At the DFT (PBEsol) level, Au_2 on clean α-Al<sub>2</sub>O<sub>3</sub>(0001) (lowest-energy structure found, unreacted with the surface) (remark: the same calculation in r2SCAN+rVV10 missed its lab check; the flat form isn't level) shows an island binding energy per atom with respect to well-separated adatoms (> 0 if bound) of 1.22 eV, a single-atom removal energy, referenced to an isolated adatom on the surface of 2.45 eV, a ΔE per atom relative to bulk metal of 1.50 eV and an E<sub>b</sub>/n relative to isolated gas-phase atoms (positive = bound) of 2.23 eV.

At the rev-vdW-DF2 level, the dissociation of adsorbed CH<sub>3</sub>C(O)N into adsorbed CH<sub>2</sub>C(O)N and H on Cu(111) (remark: this method missed its lab check) shows an activation energy from the adsorbed reactant of 1.86 eV.